{"formula": "orthorhombic K2BaIrO5", "sg": "#71", "case": "(001)-plane biaxial strain: +1%", "xc": "LAK", "electronic DOS in a window of about ±0.2 eV centered on the Fermi energy [states/eV per atom]": 0.688}